Calculated properties

When F⁻ formation from gas-phase CoF(OH)⁻ by neutral loss of Co(OH) is calculated with ωB97M-V//ωB97X-D3(BJ) (remark: not checked against measurements; spin-contaminated), the dissociation energy at 0 K is 3.60 eV.

When C on Si's site next to interstitial O in alpha-quartz SiO2 in P3221 (charge -1, spin 1/2, about C1 symmetry, nucleus: Si with 5 O at 1.64 to 1.84 Å, 1.64 Å from the atom with the most spin) is calculated with HSE06 (remark: this charge is never the stable one), the net spin on the atom (in its Voronoi cell) is -0.017 electrons, the net s spin on the atom (in its PAW sphere) is -0.005 electrons, the net p spin on the atom (in its PAW sphere) is -0.011 electrons and the net d spin on the atom (in its PAW sphere) is -0.004 electrons.

We ran PBEsol on TiO2 in its rutile form ((110) film strained 50% of the way to the lattice of RhO2, space group Cmm2, the ideal rutile cell's axes a ≤ b, single domain at 0 K and fixed strain) (remark: the same calculation in r2SCAN+rVV10 missed its lab check; functionals disagree on how polar it is; the cell is polar, so this may be a frozen ferroelectric's response; undoped rutile TiO2 comes out much too soft) and found that its mean static permittivity is 223, its static permittivity normal to the film is 295, its static permittivity along a is 222, its static permittivity along b is 222 and its static permittivity along c is 224.

When the reaction Ru(PF3)4(g) + e⁻ → Ru(PF3)3⁺(g) + PF3(g) + 2e⁻ is calculated with B2GP-PLYP-D3(BJ)//ωB97X-D3(BJ) (remark: not checked against measurements), the thermochemical threshold energy at 0 K is 9.68 eV.

We ran r²SCAN ΔSCF on r²SCAN+rVV10 geometries on a surface Mo atom (bonded to 10 Mo, and to Cl of the adsorbate; level with the adsorbate-free surface's top heavy atom; one of 3 alike) beside reacted HCl (split into Cl (on Mo) and H (on Mo)) on bare Mo(110) (coverage 0.89 per nm²) (remark: other products may be lower) and found that its core-level Mo 3d5/2 binding energy (from the Fermi level, calibrated to one measured line) is 227.74 eV, its core-level Mo 3d5/2 binding-energy shift (relative to the substrate's own line) is -0.15 eV, its initial-state part of the Mo 3d5/2 shift (relative to the substrate's own line) is 0.01 eV and its final-state (screening) part of the Mo 3d5/2 shift (relative to the substrate's own line) is -0.16 eV.

When the exchange reaction WF6(g) + Al(N(CH3)2)3(g) → W(N(CH3)2)F5(g) + Al(N(CH3)2)2F(g) is calculated with PW6B95-D3(BJ)//ωB97X-D3(BJ) (remark: not checked against measurements), the transition-state enthalpy at 298 K (relative to the separated reactants, singlet path, step 2 of 2) is -104.9 kJ/mol.

We ran RPBE//rev-vdW-DF2 on the reaction Al(C2H5)2Cl* → Al(C2H5)2* + Cl* on Al/Ir-terminated IrAl(110) (remark: this method puts whole depositions too far uphill) and found that its reaction energy (each species adsorbed separately) is 0.23 eV.

When Al(CH3)3I(a) → Al(CH3)3(a) + I(a) on the Cu(111) facet is calculated with RPBE//rev-vdW-DF2 (remark: an adsorbate has partly split; only an estimate, as no saddle converged), the activation barrier from the adsorbed reactant is 0.05 eV.

We ran PBEsol on HSE06+D3(BJ) geometries on the mean line of the regular Mo atoms inside the monolayer MoS2 in a stack of amorphous SiO2/monolayer MoS2 stack (remark: one small model of the interface) and found that its standard deviation over atoms of the initial-state Mo 3d shift is 0.02 eV.

When the reaction Ta((CH3)3CN)(NH3)* → Ta((CH3)3CNH)(NH2)* on N-terminated ε-TaN(10-11) is calculated with rev-vdW-DF2 (remark: a much lower path may exist), the N-H distance in the transition state (breaking bond) is 1.26 Å, the N-H distance in the transition state (forming bond) is 1.48 Å, the magnitude of the transition state's imaginary frequency (rigid slab) is 1173 cm-1, the net Bader charge on the adsorbate in the transition state is 0.70 e and the zero-point correction to the forward barrier is -0.08 eV.

We ran HSE06 on r²SCAN geometries on an In atom (bonded to 5 O; to 6 O without the defect; 2.41 Å from the defect) at an O vacancy holding one H (charge +1; as H on metal; the missing O was bonded to 1 In and 3 Zn; nearest metals Zn at 1.9 Å, Zn at 1.9 Å, Zn at 2.3 Å, In at 2.4 Å and Ga at 3.6 Å) in a-InGaZnO4 cooled at a rate of 270 × 10¹² K/s (remark: such values missed their lab check, which had only other elements; a learned potential made the glass) and found that its quadrupole coupling C_Q of ¹¹⁵In is 310 MHz.

When the gas-phase protolysis Co(acac)2 + HCl → Co(acac)Cl + Hacac (Hacac: acetylacetone (enol), acac: acetylacetonate) is calculated with transition-state theory with Eckart tunneling on ωB97M-V//ωB97X-D3(BJ) (remark: this method missed its lab check on rates), the log10 of the rate constant in cm³ molecule⁻¹ s⁻¹ (100 °C, high-pressure limit) is -13.9, the log10 of the rate constant in cm³ molecule⁻¹ s⁻¹ (200 °C, high-pressure limit) is -13.7, the log10 of the rate constant in cm³ molecule⁻¹ s⁻¹ (300 °C, high-pressure limit) is -13.5 and the log10 of the rate constant in cm³ molecule⁻¹ s⁻¹ (400 °C, high-pressure limit) is -13.3.

When gaseous BBr2I (name: dibromoiodoborane) is calculated with ωB97M-V//ωB97X-D3(BJ) (remark: not checked against measurements), the vertical electron affinity is 0.50 eV, the adiabatic electron affinity is 0.95 eV and the anion vertical detachment energy is 1.87 eV.

We ran PBEsol + Boltzmann transport with a constant relaxation time on ScCu4In in F-43m (r2SCAN structure) (remark: the same calculation in r2SCAN missed its lab check on Hall coefficients for a constant mean free path; the mean Hall coefficient's sign depends on the scattering that is assumed) and found that its ordinary weak-field Hall coefficient at 295 K (negative if electron-like) is -120 ×10⁻¹⁰ m³/C.

When the gas-phase reaction Al(CH3CH(CH2)CH3)2(iPr-amd) → Al(CH3CH(CH2)CH3)(iPr-amd)(CH3) + CH3CHCH2 (iPr-amd: N,N'-diisopropylacetamidinate) is calculated with r²SCAN+rVV10//PBE0-D3(BJ) (remark: the same calculation in ωB97M-V missed its lab check on main-group barriers), the activation enthalpy at 298 K (one step) is 214.1 kJ/mol.

We ran r²SCAN+rVV10 on one Kr atom in vitreous Al2O3 (at one cell's bottleneck, in a ring of 5 Al and 5 O atoms, centred 1.56 Å from the nearest atom of the undisturbed glass, closest contact Kr to O 2.46 Å, at the transition state) (remark: a learned potential made the glass; bonds of the glass change; one of the path's saddles is unconfirmed, so the barrier may be too low; a lower path may be missing; the top is approximate, as no saddle converged) and found that its Bader charge of Kr is -0.06 e, its largest displacement of an atom of the glass is 1.19 Å, its strain energy of the glass is 3.47 eV and its strain energy that stays once the gas is removed is 0.27 eV.

When Si–Si bond breaking by F⁻ attack on Si(OH)3-SiH3 in water (cluster model for Si) (4 further explicit waters, etchant at 1 mol/L, associative path) is calculated with LC-ωPBE-D3(BJ)/SMD//B3LYP-D4 (remark: this method missed its lab check), the Gibbs energy of the reactant complex relative to the separated reactants (25 °C) is 11.7 kJ/mol, the Gibbs energy of the first transition state relative to the separated reactants (Si-F forms, 25 °C) is 47.7 kJ/mol, the Gibbs energy of the first intermediate relative to the separated reactants (adduct, 25 °C) is 29.0 kJ/mol, the Gibbs energy of the second transition state relative to the separated reactants (Si-Si breaks, 25 °C) is 65.0 kJ/mol, the Gibbs energy of the second intermediate relative to the separated reactants (with the bond broken and a new group on the center, 25 °C) is 38.9 kJ/mol and the Gibbs energy of the third transition state relative to the separated reactants (H transfer, 25 °C) is 36.9 kJ/mol.

We ran rev-vdW-DF2 on dissociation of adsorbed IrH(PF3)3 into adsorbed Ir(PF3)3 and an adsorbed H atom on Si-terminated IrSi(011) (axes b < a < c) (remark: this method puts whole depositions too far uphill) and found that its reaction energy (each species adsorbed separately) is -0.40 eV.

We ran PBEsol on polar o-phase (Pca21) HfO2 containing uncompensated O vacancies at a site concentration of 1.56% ((001) film at +2% biaxial strain, Hf32O63 cell) (remark: not checked against measurements) and found that its mean static permittivity (at fixed strain) is 24.7, its static permittivity normal to the film (at fixed strain) is 24.2, its mean optical permittivity is 5.33, its static permittivity along the long axis a (at fixed strain) is 21.6, its static permittivity along b (at fixed strain) is 28.4 and its static permittivity along the polar axis c (at fixed strain) is 24.2.

When HCOOH(a) → COOH(a) + H(a) on the Ir(211) facet is calculated with harmonic transition-state theory on r²SCAN+rVV10//rev-vdW-DF2 (remark: the same calculation in rev-vdW-DF2 missed its lab check on barriers; the saddle is mainly another motion than the bond's breaking), the log10 of the forward rate constant in s⁻¹ (200 °C) is 12.1, the log10 of the forward rate constant in s⁻¹ (300 °C) is 12.1, the log10 of the forward rate constant in s⁻¹ (400 °C) is 12.2, the log10 of the backward rate constant in s⁻¹ (300 °C, per site at unit coverages) is 1.6 and the log10 of the reaction probability per collision from the gas (300 °C) is 0.0.

When Ru_6 cluster on the clean α-MoO3(010) surface (lowest flat-lying form) is calculated with r²SCAN+rVV10, the shortest Ru-Ru distance within the cluster is 2.41 Å, the shortest distance to a surface O atom is 1.92 Å, the net Bader charge on the cluster is 3.45 e, the net Hirshfeld spin moment on the cluster is 3.7 μB and the adhesion energy against the free cluster frozen in this shape (positive if bound) is 11.15 eV.

We ran RPBE ΔSCF on r²SCAN+rVV10 geometries on a C atom (bonded to 3 H and C) of intact adsorbed RuCpEt(CO)2 on pristine Ru(0001) (coverage 0.99 per nm²) (remark: not checked against measurements; at best metastable, as a reacted form is lower; the hole is probably overscreened in this small cell; a charge-transfer final state, so the main line may lie higher) and found that its core-level C 1s binding-energy shift (relative to C bonded to 3 H and C in gaseous RuCpEt(CO)2, after adding the adsorbate-free surface's work function) is -0.61 eV.

We ran rev-vdW-DF2 with HSE06 band edges on W_i in wurtzite aluminum nitride in P63mc (with the pure elements as reservoirs) (remark: a lower state may be missing; an unsure finite-size correction; not checked against measurements) and found that its formation energy with Fermi level in mid gap is 10.68 eV and its most stable charge with Fermi level in mid gap is 2 e.

We ran r²SCAN+rVV10 on Sr-site-substituted SrTiO3 in the perovskite structure (4 Ca per 8 f.u.) (one quasi-random cell, (001) film at 0% biaxial strain, space group Pm) (remark: not checked against measurements; for one orientation of the dopants) and found that its mean bond length of Sr is 2.676 Å, its shortest bond of Sr is 2.458 Å, its effective coordination number of Sr is 10.3, its largest displacement of Sr from its ideal site is 0.13 Å, its mean bond length of Ca is 2.511 Å and its shortest bond of Ca is 2.370 Å.

We ran HSE06 on interstitial H near the interface between nitrided SiO2 and the polar faces of 4H-SiC (1.0 Å into the 4H-SiC from interface 1, the Si face, (0001), of 4H-SiC against nitrided SiO2, bonded to 1 C + 1 Si at charge +1, bonded to 2 Si at charge -1) (remark: one site in one model; this method missed its lab check) and found that its isotropic Si-29 hyperfine coupling of the atom with the most spin (charge state 0) is -810.7 MHz.

We ran DD-PBE0 on HSE06 geometries on the C_O–Vac_O complex in ordered Hf0.5Zr0.5O2 in Pc (polar orthorhombic phase, Hf and Zr in alternate (001) planes, charge +1, spin 1/2, on the O site with 2 Hf and 2 Zr at a mean 2.19 Å and the O site with 2 Hf and 2 Zr at a mean 2.19 Å, about C1 symmetry, nucleus: Zr with 6 O at 2.06 to 2.37 Å and 1 C at 2.45 Å, 2.45 Å from the atom with the most spin) (remark: this charge is never the stable one) and found that its quadrupole coupling eQVzz/h of ⁹¹Zr is -17.8 MHz and its net spin on the atom (in its Voronoi cell) is 0.041 electrons.

We ran HSE06 on an interstitial H atom near the interface of a Si4O5N2 layer on Si(001) (8.2 Å into the Si from interface 2, bonded to 2 Si at charge +1, bonded to 1 Si at charge -1) (remark: one site in one model; shallow levels aren't counted) and found that its stable charge with the Fermi level at the VBM of Si is 1 e and its stable charge with the Fermi level at the CBM of Si is -1 e.

We ran harmonic transition-state theory on RPBE//rev-vdW-DF2 on *W(CH2) → *W + *CH2 on W(110) and found that its log10 of the forward rate constant in s⁻¹ (200 °C) is 10.4, its log10 of the forward rate constant in s⁻¹ (300 °C) is 10.8, its log10 of the forward rate constant in s⁻¹ (400 °C) is 11.1 and its log10 of the backward rate constant in s⁻¹ (300 °C, per site at unit coverages) is 7.2.

We ran HSE06 (partly with r²SCAN force constants) + T-matrix and Boltzmann transport on F_i in diamond (carbon) (charge +1, no free-carrier scattering) (remark: the same calculation in r2SCAN missed its lab check on dopants that give free carriers; from a small supercell, whose images affect the defect strongly; rough, as an atom is too loosely held to be harmonic) and found that its lattice thermal conductivity at 300 K (1e17 defects/cm³) is 2610 W/(m K), its lattice thermal conductivity at 300 K (1e18 defects/cm³) is 2540 W/(m K), its lattice thermal conductivity at 300 K (1e19 defects/cm³) is 2070 W/(m K), its lattice thermal conductivity at 300 K (1e20 defects/cm³) is 1050 W/(m K) and its lattice thermal conductivity at 300 K (1e21 defects/cm³) is 378 W/(m K).

When gaseous SiH2(hmds) (name: (bis(trimethylsilyl)amido)dihydridosilicon) is calculated with ωB97M-V//ωB97X-D3(BJ) (remark: not checked against measurements), the adiabatic electron affinity is 1.51 eV.

When lattice diffusion of Ni in fcc Ag is calculated with r2SCAN (remark: this method missed its lab check), the migration barrier of the pair of substitutional Ni and a vacancy on Ag sites is 0.82 eV and the migration barrier of the Ni interstitial or interstitialcy is 0.49 eV.

We ran LAK ΔSCF on r²SCAN geometries on an N atom (bonded to 5 Ti at 2.04 to 2.17 Å; 4.0 Å from the defect's centre; in the electrode's outer plane) at La on Al's site (3.6 Å into the amorphous Al2O3 from the electrode's outer plane) in a stack of TiN(001)/a-Al2O3/TiN(001) (+5.2 O/nm²) (remark: atoms' shifts narrowly missed their lab check; one small model of the interface; the stack has a lower, rebuilt form; includes a wider rearrangement of the stack; atoms move off their sites) and found that its core-level N 1s binding-energy shift (relative to the same atom without the defect) is -0.12 eV.